Simulation summary

formula	case	method	remark	result
otherwise H-terminated Si(001)-(2×1)	reaction SiHCl* → Si* + HCl(g) (elimination from an adsorbed fragment; the group's Cl leaves with one of its own H atoms) bridging the two atoms of one dimer (Si and Si), 2.36 nm² cell	transition-state theory on rev-vdW-DF2//r2SCAN+rVV10	not checked against measurements	log10 of the rate constant of crossing the barrier in s⁻¹ (400 °C) -3.4; log10 of the rate constant of crossing the barrier in s⁻¹ (600 °C) 0.6; log10 of the rate constant of crossing the barrier in s⁻¹ (800 °C) 3.1; log10 of the rate constant of crossing the barrier in s⁻¹ (1000 °C) 4.8
amorphous SiO2 with 4.1 Si-CH3 per nm²	etch step (*O)3Si(CH3) + HF(g) + NH3(g) → (*O)2SiF(CH3) + *OH + NH3(g) (HF breaking the Si-O back bond, with NH3 as the proton's relay), at the Si that starts bonded to O at 1.61, O at 1.64, O at 1.66 and C at 1.84 Å, whose 1.66 Å bond breaks, 1.45 nm² cell	transition-state theory on r2SCAN+rVV10	this method missed its lab check on barriers; may include the release of crowding strain; one patch of a glass that a learned potential made; one site of one small amorphous model	log10 of the rate constant of crossing the barrier in s⁻¹ (from the adsorbed state, 25 °C) 5.8; log10 of the rate constant of crossing the barrier in s⁻¹ (from the adsorbed state, 250 °C) 8.3; log10 of the rate constant of crossing the barrier in s⁻¹ (from the adsorbed state, 600 °C) 9.6
H-terminated Si0.5Ge0.5(100)-(2×1) with one H per dimer atom	reaction Si-H* + AlMe2(OiPr) → Si-AlMe(OiPr)* + CH4 (ligand exchange on a hydrogen-ended surface), 1.22 nm² cell	transition-state theory on rev-vdW-DF2//r2SCAN+rVV10	not checked against measurements; one random arrangement of the alloy	log10 of the rate constant of crossing the barrier in s⁻¹ (from the adsorbed state, 100 °C) -1.9; log10 of the rate constant of crossing the barrier in s⁻¹ (from the adsorbed state, 200 °C) 1.1; log10 of the rate constant of crossing the barrier in s⁻¹ (from the adsorbed state, 300 °C) 3.1; log10 of the rate constant of crossing the barrier in s⁻¹ (from the adsorbed state, 400 °C) 4.6
β-Si3N4(0001) with surface group densities of 6.0 nm⁻² for NH2 and 6.0 nm⁻² for NH	etch step (*N)2(*NH)GeF + HF(g) + H2O(g) → (*N)2GeF2···*NH2 + H2O(g) (HF adding across the Ge-N back bond (to *NH), with H2O as the proton's relay; Ge in place of the reacting Si atom), 1.50 nm² cell	transition-state theory on HSE06-D3(BJ)//r2SCAN+rVV10	r2SCAN+rVV10 missed its lab check on barriers	log10 of the rate constant of crossing the barrier in s⁻¹ (from the adsorbed state, 25 °C) -6.7; log10 of the rate constant of crossing the barrier in s⁻¹ (from the adsorbed state, 250 °C) 1.3; log10 of the rate constant of crossing the barrier in s⁻¹ (from the adsorbed state, 600 °C) 5.5
H-covered Ge(001)-2×1, strained by +1.5% in its plane	reaction H* + H* → H2(g) (recombinative desorption) with one atom from each of two neighbouring top atoms that aren't dimerised (GeH-H and GeH-H), 2.64 nm² cell	transition-state theory on HSE06-D3(BJ)//r2SCAN+rVV10	r2SCAN+rVV10 missed its lab check on barriers; a lower path may exist	log10 of the rate constant of crossing the barrier in s⁻¹ (300 °C) -2.6; log10 of the rate constant of crossing the barrier in s⁻¹ (400 °C) 0.1; log10 of the rate constant of crossing the barrier in s⁻¹ (500 °C) 2.1